1. ordered RhIn0.2Al0.8 [P4/mmm, tetragonal]: MACE-MPA-0 (machine-learned potential) lowest Γ-point phonon frequency excluding acoustic modes (imaginary reported as negative) 62.84 cm^-1
2. Pd6AgAu3Sn2 [Cm, monoclinic]: GGA-PBEsol (remark: without LO-TO splitting) highest optical phonon frequency at Γ 196 cm^-1
3. MgPbSn2Te4 [P2/m, monoclinic]: PET-OMAD-S (machine-learned potential) V/N 30.5 A^3/atom
4. BaPb3Te4 [Cmmm, orthorhombic]: GGA-PBEsol (remark: without LO-TO splitting) highest optical phonon frequency at Γ 113 cm^-1
5. AgCuHgGeS4 [I-4, tetragonal], using the AgCuHgSnS4 cell parameters: r²SCAN mean nearest-neighbour distance 2.377 Å, average nearest-neighbor distance at the 4-coordinate Ge site 2.283 Å
6. NaLi2AgI4 [I-42m, tetragonal]: r²SCAN V/N 36.2 A^3/atom
7. LaMo2C2 [I4/mmm]: HSE mean density of states in a window of roughly ±0.4 eV centred on EF 0.393 states/eV per atom, maximum phonon frequency at Γ (simulation cell) 562.7 cm^-1
8. Ba2ScO3 [Immm, orthorhombic]: HSE V/N 18.4 A^3/atom